Yb(CH3ON)2(HCO2)3 (C2, No. 5) by r²SCAN -> number of 2p electrons per nitrogen atom in filled states 4.1, occupied N 2p band centre relative to the VBM -5.33 eV, number of 1s electrons per hydrogen atom in filled states 0.7, occupied H 1s band centre relative to the VBM -6.13 eV, number of 5d electrons per ytterbium atom in filled states 1.1, occupied Yb 5d band centre relative to the VBM -4.48 eV
La2Cu3Zn5 (P-4m2, No. 115) by r²SCAN -> number of 3d electrons per zinc atom in filled states 10, zinc 3d band centre (filled states only, Fermi level at zero) -7.35 eV
Sr3Ga2Al3 (P6_3/mmc, No. 194) by r²SCAN -> number of 4s electrons per gallium atom in filled states 1.4, gallium 4s band centre (filled states only, Fermi level at zero) -5.72 eV, number of 4p electrons per gallium atom in filled states 2.9, gallium 4p band centre (filled states only, Fermi level at zero) -1.80 eV, number of 3p electrons per aluminum atom in filled states 2.4, aluminum 3p band centre (filled states only, Fermi level at zero) -2.76 eV
Ca2Ni3Ga2 (C2/m, No. 12) by r²SCAN -> number of 3d electrons per nickel atom in filled states 9.0, nickel 3d band centre (filled states only, Fermi level at zero) -1.68 eV, number of 4s electrons per gallium atom in filled states 1.4, gallium 4s band centre (filled states only, Fermi level at zero) -6.87 eV, number of 4p electrons per gallium atom in filled states 2.8, gallium 4p band centre (filled states only, Fermi level at zero) -2.83 eV